rev-vdW-DF2//r2SCAN+rVV10 gives the reaction (O)2Sn(NMe2)2* + H2O → (O)2Sn(NMe2)(OH)* + HNMe2 (co-reactant's ligand exchange; following O-H* + Sn(NMe2)4 → O-Sn(NMe2)3* + HNMe2 and then O-H* + O-Sn(NMe2)3* → (O)2Sn(NMe2)2* + HNMe2; the grafted Sn is bonded to two O of the surface) on a-SiO2 slab with a surface OH concentration of 4.1 per nm² (1.45 nm² cell) (remark: r2SCAN+rVV10 missed its lab check on barriers; one patch of a glass that a learned potential made) an Ea (from the adsorbed state) of 0.39 eV, a TS energy relative to isolated reactants of -0.26 eV, a reverse barrier height measured from the adsorbed product state of 1.13 eV and an overall energy barrier including desorption (largest rise from any state to a subsequent one) of 1.44 eV. r2SCAN on r2SCAN+rVV10 geometries predicts that the reaction In-O + H2S → In-SH + H-O of one molecule with one In-O bond in glassy In2O3 (at one 2.1 Å bond picked as typical, with the attacked In bonded to 5 O, and the leaving O to 4 In at angles of 99°, 106° and 126° to the bond) (remark: barely checked against measurements; a learned potential made the glass; other bonds change too; probably about 0.2 eV too low, to judge by coupled cluster on molecules; the search is unsure in glasses with a metal) has an E_act with respect to the molecule's most favorable state next to the bond of 0.17 eV. r2SCAN+rVV10 gives the reaction Ge2H6(g) + Cl* → GeH3* + GeH3Cl(g) (exchange with a surface group; the two bonds swap partners) at a surface Ge atom on Ge(001)-(2×1):Cl (2.56 nm² cell) (remark: not checked against measurements; a higher saddle may lie on the way; the saddle covers only a later part of the step) an activation barrier from the adsorbed state of 1.94 eV, an ETS relative to separated reactants of 1.70 eV and an overall energy barrier including desorption (largest rise from any state to a later one) of 1.94 eV. r2SCAN+rVV10 predicts that the reaction O-H* + (O)2HfCl2* → (O)3HfCl* + HCl (later ligand exchange; following O-H* + HfCl4 → O-HfCl3* + HCl and then O-H* + O-HfCl3* → (O)2HfCl2* + HCl; the grafted Hf is bonded to two O and one OH of the surface) on hydroxylated α-Al2O3(0001) surface (15.3 bridging OH nm⁻²) (1.37 nm² cell) (remark: this method missed its lab check on barriers; a lower path may exist; may be largely strain; the saddle may be that of another motion) has an activation energy barrier (Ea) of 2.03 eV and a reverse reaction barrier measured from an intermediate of 0.08 eV. rev-vdW-DF2//r2SCAN+rVV10 gives the reaction Si2Cl6(g) → Si2Cl5* + Cl* (dissociative adsorption; Si2Cl5 goes to the Si rest atom and Cl to the Si adatom) at an adatom and the nearest rest atom (bare Si and bare Si) on clean Si(111)-2×2 with adatoms (1.54 nm² cell) (remark: r2SCAN+rVV10 missed its lab check on barriers) an activation barrier from the adsorbed state of 0.17 eV, an ETS relative to separated reactants of -0.35 eV, a reverse activation barrier Ea(rev) of 1.95 eV and an overall kinetic barrier (largest cumulative energy climb between any state and a later one) of 0.17 eV. HSE06-D3(BJ)//r2SCAN+rVV10 predicts that the etch step (*N)SiF3 + HCl(g) → *NH + SiClF3(g) (HCl breaking the last Si-N back bond; once the site has reacted with 2 HF) on amorphous Si3N4 with NH2 and NH surface densities of 4.3 and 4.3 nm⁻² (at the Si that starts bonded to F at 1.58, F at 1.58, F at 1.58 and N at 1.67 Å, whose 1.67 Å bond breaks, 1.16 nm² cell) (remark: r2SCAN+rVV10 missed its lab check on barriers; a higher saddle may lie on the way; a proton is already shared or passed in the adsorbed state; its edge-sharing tetrahedra may be unusually reactive; one patch of a glass that a learned potential made; one site of one small amorphous model; the surface is metastable, as it has a lower form) has an energy barrier from the adsorbed reactants to the transition state of 1.48 eV and an overall energy barrier (largest increase from any state to a subsequent one, including desorption) of 1.62 eV. HSE06-D3(BJ)//r2SCAN+rVV10 predicts that the reaction F* + H* → HF(g) (recombinative desorption) at two top atoms that face each other across a trough (Ge-F and Ge-H) on otherwise hydrogen-covered silicon (110) surface (1.25 nm² cell) (remark: r2SCAN+rVV10 missed its lab check on barriers) has an activation energy barrier (Ea) of 1.86 eV, a reverse reaction barrier relative to the adsorbed product state of 0.05 eV and an overall energy barrier including desorption (largest rise from any state to a later one) of 1.99 eV. ωB97M-V//r2SCAN+rVV10 gives the ligand transfer F* + AlCl3 → Cl* + AlFCl2, which hands Cl to a top Hf atom (originally bonded to 6 F) on HfF4(100) (1.52 nm² cell) (remark: r2SCAN+rVV10 missed its lab check on barriers) an intrinsic activation energy (relative to the adsorbed reactant) of 0.34 eV, a transition state energy with respect to the separated reactants of -1.45 eV and an activation energy of the reverse reaction, measured from the adsorbed products of 0.55 eV.